| Compound | System | Theory | Remark | Lower limit on the imaginary-mode frequency νi at the saddle point [cm-1] |
|---|---|---|---|---|
| hydroxylated α-quartz SiO₂(0001) (9.7 geminal silanols/nm²) | etch step (*O)2SiF2 + CF4(g) → (*O)SiF3 + *OCF3 (CF4 breaking the Si-O back bond), 1.44 nm² slab model | r²SCAN+rVV10 | so low a frequency is only rough | 124 |